Compound	Case	Method	Remark	Negative-ion energy change on relaxing from the neutral's geometry [eV]
gaseous PtOBr2	name: dibromooxoplatinum	ωB97M-V//ωB97X-D3(BJ)	a ground state's spin is unsure	-0.18